DFT results

Crystal  Case  Theory  Remark  Result
cluster of 2 Rh atoms on adsorbate-free Ge(100) in the p(2×2) buckled-dimer reconstruction  lowest-energy motif found, surface reactions not excluded  DFT (PBEsol)  the same calculation in r2SCAN+rVV10 missed its lab check; an atom lies within the surface; may include a change of the surface itself; it reacts with the surface, and a lower structure may well be missing  energy per atom to break the cluster up completely into isolated adatoms on the surface 0.68 eV
Nb_2 on single-layer MoS₂  most stable configuration found, no reaction with the surface  r2SCAN+rVV10  this method missed its lab check  energy per atom to break the cluster up completely into isolated adatoms on the surface 0.90 eV; E_(N−1) + E_1 − E_N (adsorbed clusters and isolated adatom) 1.80 eV; energy per atom relative to the bulk metal 3.23 eV; E_bind per atom, free-atom reference (positive = stable) 3.53 eV
a 4-atom Cu cluster on monolayer MoSe2  lowest form found, unreacted with the surface  rev-vdW-DF2  the same calculation in r2SCAN+rVV10 missed its lab check  energy per atom to break the cluster up completely into isolated adatoms on the surface 0.77 eV; E_(N−1) + E_1 − E_N (adsorbed clusters and isolated adatom) 1.21 eV; energy per atom relative to the bulk metal 1.57 eV; E_bind per atom, free-atom reference (positive = stable) 2.02 eV; fragmentation energy into adsorbed clusters of 2 and 2 atoms 1.23 eV
Cu3/(OH + H)/Si(100)-(2×1) (one pair on each dimer, all OH on the same side of the row)  most stable configuration found, no reaction with the surface  rev-vdW-DF2  the same calculation in r2SCAN+rVV10 missed its lab check; an atom lies within the surface; includes the cost of raising sunken adatoms to the surface; rests on an intact structure that is metastable against reacting with the surface; the flat form isn't level  energy per atom to break the cluster up completely into isolated adatoms on the surface 0.43 eV; E_(N−1) + E_1 − E_N (adsorbed clusters and isolated adatom) 0.50 eV
cluster of 2 Ag atoms on TiN(111) where the next N layer is replaced in full by O  most stable configuration found, no reaction with the surface  r2SCAN+rVV10  this method missed its lab check; an idealized termination  energy per atom to break the cluster up completely into isolated adatoms on the surface 0.12 eV; E_(N−1) + E_1 − E_N (adsorbed clusters and isolated adatom) 0.24 eV; energy per atom relative to the bulk metal 1.77 eV; E_bind per atom, free-atom reference (positive = stable) 1.41 eV
a 5-atom Ag cluster on bare monoclinic HfO2(-111)  lowest form found, unreacted with the surface  r2SCAN+rVV10  this method missed its lab check  energy per atom to break the cluster up completely into isolated adatoms on the surface 1.01 eV; E_(N−1) + E_1 − E_N (adsorbed clusters and isolated adatom) 1.05 eV; energy per atom relative to the bulk metal 1.18 eV; E_bind per atom, free-atom reference (positive = stable) 1.99 eV; fragmentation energy into adsorbed clusters of 3 and 2 atoms 0.91 eV
adsorbed Ag cluster of size n = 3 on Pt(111)  most stable configuration found, no reaction with the surface  r2SCAN+rVV10  this method missed its lab check; the program warned about an electronic state  energy per atom to break the cluster up completely into isolated adatoms on the surface 0.09 eV; E_(N−1) + E_1 − E_N (adsorbed clusters and isolated adatom) 0.22 eV; energy per atom relative to the bulk metal 0.02 eV; E_bind per atom, free-atom reference (positive = stable) 3.15 eV
Rh_4 cluster supported on bare rutile TiO₂(110)  most stable configuration found, no reaction with the surface  HSE06+D3(BJ)//r2SCAN+rVV10  the same calculation in r2SCAN+rVV10 missed its lab check; depends on the slab's thickness  energy per atom to break the cluster up completely into isolated adatoms on the surface 0.72 eV; E_bind per atom, free-atom reference (positive = stable) 3.07 eV; fragmentation energy into adsorbed clusters of 2 and 2 atoms 0.82 eV
adsorbed Mo cluster of size n = 2 on Al(111)  most stable configuration found, no reaction with the surface  DFT (PBEsol)  the same calculation in r2SCAN+rVV10 missed its lab check; rests on an intact structure that is metastable against reacting with the surface  energy per atom to break the cluster up completely into isolated adatoms on the surface 1.04 eV; E_(N−1) + E_1 − E_N (adsorbed clusters and isolated adatom) 2.07 eV; energy per atom relative to the bulk metal 2.43 eV; E_bind per atom, free-atom reference (positive = stable) 4.69 eV
adsorbed Cu cluster of size n = 2 on Ag(111)  most stable configuration found, no reaction with the surface  RPBE  the same calculation in r2SCAN+rVV10 missed its lab check  energy per atom to break the cluster up completely into isolated adatoms on the surface 0.10 eV; E_(N−1) + E_1 − E_N (adsorbed clusters and isolated adatom) 0.20 eV; energy per atom relative to the bulk metal 0.99 eV; E_bind per atom, free-atom reference (positive = stable) 2.04 eV
6-atom Cu cluster on bare Si0.5Ge0.5(100), with buckled dimers (p(2×2))  most stable configuration found, no reaction with the surface  DFT (PBEsol)  the same calculation in r2SCAN+rVV10 missed its lab check  energy per atom to break the cluster up completely into isolated adatoms on the surface 0.59 eV; energy per atom relative to the bulk metal 0.56 eV; E_bind per atom, free-atom reference (positive = stable) 3.52 eV; fragmentation energy into adsorbed clusters of 4 and 2 atoms 0.71 eV; fragmentation energy into adsorbed clusters of 3 and 3 atoms 0.90 eV
Zn_4 on clean α-Al₂O₃(0001)  most stable configuration found, no reaction with the surface  HSE06+D3(BJ)//r2SCAN+rVV10  the same calculation in r2SCAN+rVV10 missed its lab check; the program warned about an electronic state  energy per atom to break the cluster up completely into isolated adatoms on the surface 0.41 eV
Mo_3 supported on α-cristobalite SiO₂(101) at a surface NH₂ coverage of 4.9 nm⁻²  most stable configuration found, no reaction with the surface  r2SCAN+rVV10  this method missed its lab check; may include a change of the surface itself; rests on an intact structure that is metastable against reacting with the surface; the program warned about an electronic state; the surface is metastable, as it has a lower form  energy per atom to break the cluster up completely into isolated adatoms on the surface 1.60 eV; E_(N−1) + E_1 − E_N (adsorbed clusters and isolated adatom) 1.95 eV; energy per atom relative to the bulk metal 3.86 eV; E_bind per atom, free-atom reference (positive = stable) 2.13 eV
Ag_5 on bare wz-ZnO(10-10)  most stable configuration found, no reaction with the surface  DFT (PBEsol)  the same calculation in r2SCAN+rVV10 missed its lab check  energy per atom to break the cluster up completely into isolated adatoms on the surface 0.99 eV; E_(N−1) + E_1 − E_N (adsorbed clusters and isolated adatom) 1.25 eV; energy per atom relative to the bulk metal 0.91 eV; E_bind per atom, free-atom reference (positive = stable) 2.17 eV; fragmentation energy into adsorbed clusters of 3 and 2 atoms 0.86 eV
2-atom Ru cluster on Ru(0001), with a quarter layer of O in hcp hollows (2×2)  lowest-energy motif found, surface reactions not excluded  r2SCAN+rVV10  this method missed its lab check; it reacts with the surface, and a lower structure may well be missing; the slab's magnetism may be an artefact  energy per atom to break the cluster up completely into isolated adatoms on the surface 0.86 eV; energy per atom relative to the bulk metal 1.55 eV; E_bind per atom, free-atom reference (positive = stable) 5.12 eV
clean InP(110) surface with an adsorbed Ag_3 cluster  most stable configuration found, no reaction with the surface  DFT (PBEsol)  the same calculation in r2SCAN+rVV10 missed its lab check  energy per atom to break the cluster up completely into isolated adatoms on the surface 0.43 eV; E_(N−1) + E_1 − E_N (adsorbed clusters and isolated adatom) 0.29 eV; energy per atom relative to the bulk metal 0.71 eV; E_bind per atom, free-atom reference (positive = stable) 2.38 eV